First-principles data

Calculations on cubic SiF₄ [I-43m] with rev-vdW-DF2 yield a net magnetic moment of 0.00 μB/atom.

With r2SCAN, we obtain for hexagonal TbMnO₃ [P6₃cm] a density of 6.96 g/cm³ and an energy above competing phases of 11 meV/atom.

Calculations on the (10-17) facet of rhombohedral Pb₄SnTe₅ [R-3m] with the study of adsorption in HSE06 (starting from r2SCAN+rVV10's structures) yield an adsorption energy of O by HSE06 of 1.76 eV, an adsorption energy of S by HSE06 of 0.54 eV and an adsorption energy of O less that of S by HSE06 of 1.22 eV.

Calculations on orthorhombic KLi₂As [Pmmn] with r2SCAN+rVV10 yield a shear modulus of 15 GPa and a Young's modulus of 37 GPa.

With r2SCAN, we obtain for NbRh [Pmma] a shear modulus of 71 GPa and a Young's modulus of 192 GPa.

Calculations on tetragonal Li₂ZnSnS₄ [I-4] with r2SCAN yield a shear modulus of 20 GPa and a Young's modulus of 53 GPa.

Calculations on the (110) facet of monoclinic Cu₂ZnGeTeS₃ [Cm] (against: water) with r2SCAN+rVV10 (remark: from the mean of two unlike faces) yield a semilocal ionisation energy of 4.85 eV and a semilocal electron affinity of 4.39 eV.

With r2SCAN, we obtain for the (100) surface of Ca2Mg2P3 [C2/m] a surface energy of 0.75 J/m2.

With the study of doping limits (r2SCAN, against HSE06's band edges), we obtain for tetragonal TmPO₄ [I4₁/amd] a n-type doping limit below the conduction-band bottom of 1.95 eV and a p-type doping limit above the valence-band top of 0.55 eV.

With r2SCAN, we obtain for Ba2AuBi [Fm-3m] a net magnetic moment of 0.00 μB/atom.

Calculations on hexagonal K₆Na₃AlSb₄ [P6₃/mmc] with HSE06 yield a computed least direct gap of 1.47 eV.

With r2SCAN+rVV10, we obtain for trigonal Ti₃CrCo₂ [P-3m1] (remark: the magnetic order is undecided) a largest atomic moment of 1.17 μB, a magnetisation of 0.22 T, a size of the spin polarisation at Fermi level of 19 % and a lead of parallel spins over the best other order of 1 meV per magnetic atom.

With r2SCAN, we obtain for a neutral C-site vacancy in rhombohedral V₅Al₂C₃ [R-3m] (C-rich) a formation energy of 1.28 eV.

Calculations on the (110) facet of tetragonal Fe₄Co [I4/mmm] with r2SCAN yield a surface energy of 2.64 J/m2.

Calculations on orthorhombic Gd₃GaO₆ [Cmc2₁] with r2SCAN+rVV10 (remark: the magnetic order is undecided) yield a largest atomic moment of 6.86 μB, a magnetisation of 0.00 T and a lead of parallel spins over the best other order of -4 meV per magnetic atom.

With r2SCAN+rVV10, we obtain for orthorhombic BaCdSe₂ [Pnma] a shear modulus of 21 GPa and a Young's modulus of 53 GPa.